First-principles data

Crystal	System	Theory	Remark	Energy above the bulk rutile polymorph (P42/mnm) plus free H2O at 0 K [meV per cation]	Total energy of the uncleaved crystal relative to that of bulk rutile (space group P42/mnm) [meV per cation]
freestanding anatase (I41/amd) TiO2 (112) slab with 6 cation layers	H2O coverage of 4 per 29 Å² on each side	PBEsol on r2SCAN+rVV10 geometries	not checked against measurements; these methods wrongly put other TiO2 phases below rutile	-373.3	-63.4